Calculated properties

[optB88-vdW//r²SCAN+rVV10] bare tungsten(110), reaction HfCp(OMe)3 → C8H13HfO3* + H* (by C-H scission; HfCp(OMe)3 = (cyclopentadienyl)trimethoxohafnium) at a full inhibitor layer of (dimethylamino)trimethylsilane (bound by SiMe3(NMe2) → SiC5H14N* + ½ H2; 2.0 per nm²), 1.48 nm² cell (remark: not checked against measurements; the inhibitors move aside, over an unknown barrier): transition-state energy referenced to the reactants at infinite separation = 0.23 eV, activation barrier from the adsorbed state = 1.15 eV, change in transition-state energy due to the inhibitor (inhibited − uninhibited, most favorable site on each) = 2.67 eV, E(adsorbed products) − E(separated reactants) = -1.00 eV
[ωB97M-V without VV10//ωB97X-D3(BJ)] gaseous SiHCl2Br, name: bromodichlorosilane: net dipole moment = 0.75 D, rotationally averaged electronic polarisability in the static limit = 10.9 Å^3
[scalar-relativistic Hartree-Fock] Ne + Hf system (two neutral atoms in free space), lowest electronic state found, relative to the separate atoms (remark: not checked against measurements; lacks spin-orbit coupling, which matters here): interaction energy ΔE_int at 1.4 Å = 14.61 eV, interaction energy ΔE_int at 1.5 Å = 9.701 eV, interaction energy ΔE_int at 1.6 Å = 6.545 eV, interaction energy ΔE_int at 1.8 Å = 3.146 eV, interaction energy ΔE_int at 2 Å = 1.660 eV, interaction energy ΔE_int at 2.2 Å = 1.004 eV
[ωB97X-D3(BJ)] gaseous LaCl3(NH3)⁺, doublet, cation of: amminetrichlorolanthanum: θ_max(Cl–La–N) = 126 deg
[LC-ωPBE-D3(BJ)/SMD//B3LYP-D4] aqueous-phase scission of the silicon–germanium bond in SiH₂(OH)-GeH₃ (a molecular model for SiGe) by the HF₂⁻ ion, 3 further explicit waters, etchant at 1 mol/L, associative path (remark: this method missed its lab check): ΔG of the reactant complex vs. separated reactants (25 °C) = 23.1 kJ mol⁻¹, ΔG_TS1 vs. isolated reactants (Si–F bond making plus 2 H transfers, T = 25 °C) = 51.3 kJ mol⁻¹, ΔG of the first intermediate (adduct) vs. separated reactants at 25 °C = 33.8 kJ mol⁻¹, Gibbs energy of the Si–Ge cleavage transition state (TS2) at 25 °C measured from the reactants at infinite separation = 68.6 kJ mol⁻¹, ΔG(separated reactants → Int2) at 25 °C, with the bond cleaved and a new substituent on the central atom = 53.2 kJ mol⁻¹, G_rel of the 3rd TS (H transfer, T = 25 °C, zero at separated reactants) = 60.3 kJ mol⁻¹
[RPBE//rev-vdW-DF2] cyclo[CCHCHCHCHCH]* → cyclo[CCCHCHCHCH]* + H* on the Si-terminated (110) surface of Mo₃Si: energy barrier for the surface reaction from the adsorbed initial state = 0.66 eV
[PBE0-D3(BJ)//ωB97X-D3(BJ)] the gas-phase dissociative ionization e⁻ + AlCl(NMe2)2 → Al(NMe2)2⁺ + Cl + 2 e⁻ (remark: not checked against measurements): thermodynamic threshold energy at 0 K = 11.48 eV
[HSE06] SiO2 on Si3N4 (model 2), O atom (bonded to 3 Si at 1.80 to 1.86 Å; 1.8 Å from the defect's centre; 2.1 Å into the amorphous Si3N4 from the interface) at a Si dangling bond (backed by three N) (charge +1; 2.0 Å into the amorphous Si3N4 from the interface) in a stack (remark: one small model of the interface): q_IAO(O) in the ground state = -0.83 e
[a collision-limit estimate on CCSD(T)//PBE0-D3(BJ)] gas-phase reaction LaCp3(OH2) → LaCp3 + H2O (remark: not checked against measurements): log10 of an upper bound on the high-pressure rate constant in s⁻¹ at 200 °C = 10.0, log10 of an upper bound on the high-pressure rate constant in s⁻¹ at 300 °C = 11.0, log10 of an upper bound on the high-pressure rate constant in s⁻¹ at 400 °C = 11.7
[transition-state theory on HSE06-D3(BJ)//r²SCAN+rVV10] methylated amorphous SiO2 (a model of SiOCH), with 2.8 Si-CH3 and 1.4 OH per nm², reaction [C4H9O3P]H* + HfCl4 → [C4H9O3P]HfCl3* + HCl at a full inhibitor layer of butylphosphonic acid (bound by BuPO3H2 + OH* → PC4H10O3* + H2O; 0.7 per nm²), 1.45 nm² cell, gas at 10 Pa (remark: not checked against measurements; no saddle was found; one patch of a glass that a learned potential made; the products lie above the transition state; the slab may have a lower form; with estimated vibrations): base-10 logarithm of the reactive sticking coefficient, 250 °C = 0.0
[RPBE] (110) facet of Pt: E_vac − E_F = 5.07 eV
[harmonic transition-state theory on optB88-vdW//rev-vdW-DF2] *CHC → *C2 + *H over Mo(110) (remark: the same calculation in rev-vdW-DF2 missed its lab check on barriers): log10 of the forward rate constant in s⁻¹ at 200 °C = 3.3, log10 of the forward rate constant in s⁻¹ at 300 °C = 5.1, log10 of the forward rate constant in s⁻¹ at 400 °C = 6.3, 300 °C reverse rate constant per site at unit coverages, log10(k/s⁻¹) = 3.0